Formula	Symmetry	Method	Result
AcNiF6	C2/m	r²SCAN+U	splitting between the top valence band and the next same-spin band 0.99 eV; absolute VBM↑–VBM↓ separation 0.91 eV
Na4LiV3O8	C2/m	r²SCAN+U	splitting between the top valence band and the next same-spin band 0.12 eV
TlCuFeSe2	I-4m2	r2SCAN	splitting between the top valence band and the next same-spin band 1.08 eV
Y3BiRu4O14	R-3m	r2SCAN	splitting between the top valence band and the next same-spin band 0.01 eV
TlZnPdF6	Imma	r2SCAN	splitting between the top valence band and the next same-spin band 1.11 eV
Li2SnVBr6	R3	r²SCAN+U+rVV10	splitting between the top valence band and the next same-spin band 0.02 eV
CrBr2F2	Cmmm	r²SCAN+U+rVV10	splitting between the top valence band and the next same-spin band 0.00 eV
TlBiVBr6	P-31c	r²SCAN+U+rVV10	splitting between the top valence band and the next same-spin band 0.00 eV
Cs3Ag2HP4O14	P-1	r2SCAN	splitting between the top valence band and the next same-spin band 0.01 eV
nine-layer rhombohedral barium ruthenate	-	r2SCAN	splitting between the top valence band and the next same-spin band 0.00 eV
HgMo(SO4)2	R-3	r²SCAN+U	splitting between the top valence band and the next same-spin band 0.25 eV
AcMnO2S	Cmcm	r2SCAN	splitting between the top valence band and the next same-spin band 0.00 eV